compound; symmetry; case; method; remark; a_iso(²³Na) [MHz]; ²³Na axial hyperfine parameter b (with A∥ = a + 2b) [MHz]
tetragonal SrTiO3; I4/mcm; Na on Sr's site next to Na on Sr's site, charge -1, spin 1/2, about C1 symmetry, nucleus: Na with 11 O at 2.60 to 2.97 Å, part of the defect, 6.19 Å from the atom with the most spin; r2SCAN on HSE06 geometries; "this charge is never the stable one; some of the distortion may be the host's own; the isotropic part lacks core polarization"; -0.03; 0.07
magnesium monoxide; Fm-3m; defect pair of Mg-site Na and Mg-site Na (NaMg–NaMg), charge 0, spin 1, about D2h symmetry, nucleus: Na with 6 O at 2.20 to 2.30 Å, part of the defect, 2.3 Å from the atom with the most spin, mean of 2 alike; DD-PBE0 on HSE06 geometries; "HSE06, which gave the structure, may spread the hole too far; the isotropic part lacks core polarization"; -4.58; -1.67